{"compound": "the intermediate in the aqueous cleavage of the Si-O bond of Si(OH)2-O in the ring Si(OH)2O(SiH2O) (a cluster model of strained SiO2) by HF with H3O⁺", "system": "3 further explicit waters, etchant at 1 mol/L, its parts already together, associative path; at this point: adduct", "method": "B3LYP-D4/C-PCM", "Si-O distance (bond to the leaving group) [Å]": 1.848, "Si-F distance (new bond) [Å]": 1.682, "angle between the new bond and the bond to the leaving group [degrees]": 174}
{"compound": "fourth intermediate in the aqueous cleavage of the Si-O bond of SiF3-OSiH3 (a cluster model of SiO2) by H2PO4⁻", "system": "3 further explicit waters, etchant at 1 mol/L, associative path; at this point: adduct", "method": "B3LYP-D4/C-PCM", "Si-O distance (bond to the leaving group) [Å]": 1.927}
{"compound": "exit-channel complex of the gas-phase Si(OCH3)3(CH2CH2CH3) + Si(NH2)4 → Si(NH2)(OCH3)2(CH2CH2CH3) + Si(NH2)3(OCH3) reaction", "system": "singlet; second reactant: a molecular model of an amino group; surface modeled: silicon nitride", "method": "ωB97X-D3(BJ)", "Si-O distance (bond that the reaction breaks) [Å]": 3.47, "Si-O Mayer bond order (bond that the reaction breaks)": 0.00, "Si-N distance (bond that the reaction breaks) [Å]": 3.77, "Si-N Mayer bond order (bond that the reaction breaks)": 0.00, "Si-N distance (bond that the reaction forms) [Å]": 1.71, "Si-N Mayer bond order (bond that the reaction forms)": 1.26}
{"compound": "the second transition state in the aqueous cleavage of the Si-O bond of SiH3-OH by HF", "system": "3 further explicit waters, etchant at 1 mol/L, associative path; at this point: 2 H transfers", "method": "B3LYP-D4/C-PCM", "Si-O distance (bond to the leaving group) [Å]": 1.875, "magnitude of the imaginary frequency [cm-1]": 284}
{"compound": "gaseous SiOCl2⁺", "system": "doublet, cation of: dichlorooxosilicon", "method": "ωB97X-D3(BJ)", "Si-O distance [Å]": 1.618, "Si-Cl distance (center to ligand) [Å]": 1.934, "Cl-Si-Cl angle [degrees]": 126, "Cl-Si-O angle [degrees]": 117}
{"compound": "fourth transition state in the aqueous cleavage of the Si-O bond of SiF3-OGe(OH)3 (a cluster model of SiGe's oxide) by F⁻", "system": "3 further explicit waters, etchant at 1 mol/L, associative path; at this point: Si-O breaks", "method": "B3LYP-D4/C-PCM", "Si-O distance (bond to the leaving group) [Å]": 2.611, "magnitude of the imaginary frequency [cm-1]": 47}
{"compound": "SiO2 model cluster Si(OH)2F-OSiH3 at the first transition state of its silicon–oxygen bond cleavage by HF in aqueous medium", "system": "no further explicit waters, etchant at 1 mol/L, associative path; at this point: Si-F forms and H transfer", "method": "B3LYP-D4/C-PCM", "Si-O distance (bond to the leaving group) [Å]": 1.602, "magnitude of the imaginary frequency [cm-1]": 462, "Si-F distance (forming bond) [Å]": 2.227, "angle between the forming bond and the bond to the leaving group [degrees]": 86}
{"compound": "the gas-phase reaction SiCl3(CH2CH2CH3) + Si(OH)(NH2)3 → Si(NH2)3(OSiCl2(CH2CH2CH3)) + HCl", "system": "second reactant: a molecular model of a silanol on nitride; surface modeled: silicon nitride", "method": "ωB97X-D3(BJ)", "Si-O distance (new bond in the first product) [Å]": 1.61, "Si-O Mayer bond order (new bond in the first product)": 1.26, "Hirshfeld charge on the Si at the reaction site in the first product [e]": 0.43, "H-Cl distance (new bond in the second product) [Å]": 1.28, "H-Cl Mayer bond order (new bond in the second product)": 0.99}